Simulation summary

crystal  symmetry  functional  result
Hg6Tl(001) surface  P4/mmm  DFT (r2SCAN)  work function 4.20 eV
Nb5Ge  Cmmm  DFT (r2SCAN)  net spin moment 0.00 Bohr magnetons per atom